[r2SCAN] Nb₃V (space group Fm3̄m), neutral Nb vacancy (Vac_Nb) (next to 4 Nb and 4 V), supercell size: 32 atoms: average nearest-neighbor outward relaxation at the defect site = -0.175 angstrom, maximum displacement of a host atom from its unrelaxed position = 0.319 angstrom
[PBEsol] Cr6Rh5Pt (space group Immm), (001) surface, 11.2 Å film (remark: doubtful): electron work function = 4.8 eV
[r2SCAN] Cl₂CuLi₄N (space group Immm), (100)-oriented surface, 9.0 Å thick layer: nearest-neighbor distance averaged over all atoms = 2.057 angstrom, height difference between the highest and lowest nuclei in the film = 7.204 angstrom, shortest interatomic distance d_min = 1.768 angstrom
[r²SCAN+SOC] Cu3Au-type Ir₃Ti, (311)-oriented surface, 6.9 Å thick layer: electron work function = 4.6 eV
[r2SCAN] B₂Ta₃, (101) slab, thickness of about 9 Å, with substitution of the outermost Ta by Hf: D(E) averaged from about 0.2 eV below to about 0.2 eV above E_F = 0.462 states/eV per atom
[HISS] Ag₂CuSb₃Sn₃ (space group R3) (remark: doubtful: it includes the strain energy of another functional's geometry): mixing enthalpy with respect to P3m1 CuSnSb and P3m1 AgSnSb = 26.58 meV atom⁻¹
[HSE06] Ag₄Pt₅ (space group I4/mmm), (100)-oriented surface, 8.5 Å thick layer (remark: doubtful: it includes the strain energy of another functional's geometry): specific surface energy = 1.7 J/m2
[mBEEF] Cd₂MgSe₃ (space group Cm), As substituting for Se (As_Se) (site 2 of 6), substituted fraction x = 1/12 (remark: doubtful: it includes the strain energy of another functional's geometry): substitution energy E_sub = 2.2 eV
[r²SCAN+D3(BJ)] MgC₅P₂H₁₆O₉Cl₂ (space group P1̄), neutral C vacancy (V_C) (site 4 of 5), 70-atom host supercell, chemical potentials taken from the elemental phases: defect formation energy = -0.4 eV
[PBEsol] B2 InRh, Ta substituting for Rh (Ta_Rh), substituted fraction x = 1/16: D(E) averaged from about 0.4 eV below to about 0.4 eV above E_F = 0.532 states/eV per atom
[optB88-vdW] AsNaSr (space group F4̄3m), (110)-oriented surface, 12.6 Å thick layer: E_vac − E_VBM = 3.8 eV
[HISS] Mo₄N₈RuTi₃ (space group Cm), neutral N vacancy (V_N) (site 3 of 8), supercell size: 32 atoms: D(E) averaged from about 0.4 eV below to about 0.4 eV above E_F = 0.199 states/eV per atom
[vdW-DF3-opt2] Hf2Zn3In (space group Fmmm), neutral Hf-on-In antisite, 36-atom cell, from the pure elements (remark: doubtful: it includes the strain energy of another functional's geometry): defect formation energy = 1.1 eV
[HSE06] Mg6NiO8 (space group Fm-3m) (remark: doubtful): calculated largest energy gap near the Fermi level = 3.196 eV
[r2SCAN] GaOSc₃ (space group Pm3̄m), S substituting for O (S_O), substituted fraction x = 1/7: D(E) averaged from about 0.4 eV below to about 0.4 eV above E_F = 0.645 states/eV per atom
[r2SCAN] N₂Sc₄Te₃ (space group Pnma), Y substituting for Sc (Y_Sc) (9-fold site), substituted fraction x = 1/16: substitution energy E_sub = -0.1 eV
[r2SCAN] ZrTi3V8N4 (space group I4mm): calculated density = 6.007 g/cm³, nearest-neighbor distance averaged over all atoms = 2.141 angstrom, unit-cell parameter a = 4.358 angstrom, unit-cell parameter c = 20.33 angstrom, avg. distance from Ti to its 5 NNs = 2.162 angstrom, avg. distance from Zr to its 5 NNs = 2.180 angstrom
[HSE06] H₄PtSr (space group Immm), neutral interstitial Cu atom (Cuᵢ), 36-atom host supercell, chemical potentials taken from the elemental phases (remark: doubtful: it includes the strain energy of another functional's geometry): defect formation energy = 1.4 eV
[PBEsol] CaNbSn (space group I4/mmm): atomic volume = 24 Å^3/atom
[PBEsol] F₅H₂K₂OV (space group C2/c): largest local magnetic moment (spin contribution) = 1.576 μB
[PBEsol] tetragonal barium molybdate, Mg substituting for Mo (Mg_Mo), substituted fraction x = 1/4: doped-site bond distance d_avg, averaged over the 4 nearest neighbours = 2.020 angstrom, change in cell volume per atom = -2.421 %
[HSEsol+SOC] AuBi₂Ni (space group P3̄m1), (101̄0)-oriented surface, 7.5 Å thick layer: D(E) averaged from about 0.2 eV below to about 0.2 eV above E_F = 0.381 states/eV per atom
[BEEF-vdW] Se₄Ta₂Te₂W (space group P3m1), neutral interstitial B atom (Bᵢ), supercell size: 36 atoms (remark: doubtful: the cells may differ in a second way, such as a distortion that only some of them made, so their differences needn't come from the stated change): D(E) averaged from about 0.4 eV below to about 0.4 eV above E_F = 0.473 states/eV per atom
[r2SCAN] HfTi4N4 (space group I4/m): D(E) averaged from about 0.2 eV below to about 0.2 eV above E_F = 0.479 states/eV per atom
[PBEsol+DMFT] Co₃Cu₃Pt₂ (space group Pmmm): max. long-lived d moment (PM state) = 1.611 μB, maximum instantaneous local moment of a d shell = 1.863 μB
[LDA] RuSe₂Zr₆ (space group P6̄2m): D(E) averaged from about 0.4 eV below to about 0.4 eV above E_F = 0.774 states/eV per atom
[PET-OMat-S (machine-learned potential)] Hf5MoN6 (space group P-62m): Hill shear modulus = 145.4 GPa, Young's modulus (Voigt–Reuss–Hill average) = 367.9 GPa, second-order elastic constant C11 = 479.4 GPa, second-order elastic constant C12 = 142.3 GPa, second-order elastic constant C13 = 155.2 GPa, second-order elastic constant C33 = 487.7 GPa
[SG4] SeTeY₂ (space group P6₃/mmc), neutral Te-on-Se antisite (Te_Se), supercell size: 32 atoms: D(E) averaged from about 0.4 eV below to about 0.4 eV above E_F = 0.375 states/eV per atom
[HSE06] Li₂MgSe₄Zr (space group P2/m): harmonic mean of the directional hole effective masses = 0.437 mₑ
[PBEsol] CoPt₅ (space group Cmmm), (010)-oriented surface, 11.6 Å thick layer: calculated energy band gap = 0.0 eV
[r2SCAN] Pd₃W (space group Pmmn), (100)-oriented surface, 9.0 Å thick layer: electron work function = 5.1 eV
[PET-OMat-S (machine-learned potential)] CuGa₄Ir₂Sr (space group R3̄m): second-order elastic constant C44 = 27.75 GPa, VRH Poisson's ratio = 0.356, aggregate compressional wave velocity V_P = 3.439 km s⁻¹, transverse wave speed c_T in a polycrystalline solid = 1.626 km s⁻¹, Debye temperature Θ_D from the average sound velocity = 206.4 K